Simulation summary

Task: estimate the DFT-PBEsol result for the (11-20) surface of LiTl2GaF6 in P-3m1 (5.9 Å film).
Answer: computed band gap 4.72 eV

Task: estimate the DFT-PBEsol result for a (10-10) slab of hexagonal Laves phase HfFe2 (4.2 Å thick layer).
Answer: computed band gap 0.00 eV